With PBEsol ΔSCF on r2SCAN+rVV10 geometries, we obtain for an N atom (bonded to 4 Mo of the surface) of adsorbed atomic N on O-covered Mo(110) (0.50 ML, threefold sites, 2×1) (coverage 0.89 × 10¹⁴ cm⁻²) a core-level N 1s binding energy (from the Fermi level, calibrated to one measured line) of 397.23 eV.